DFT results

compound  system  theory  remark  min. Ru-Ru bond distance [Å]  d_max(Ru–Ru) [Å]  distance from surface Ru to the bonded Cl atom of the adsorbate [Å]  distance from surface Ru to the bonded Ta atom of the adsorbate [Å]
bare Ru(0001)  surface Ru atom (bonded to 9 Ru, and to Cl and Ta of the adsorbate; level with the adsorbate-free surface's top heavy atom) beside the adsorbed product of the step TaCl5 → TaCl4* + Cl*, coverage 0.99 per nm²  r2SCAN+rVV10  the product may have lower forms  2.59  2.82  2.43  2.95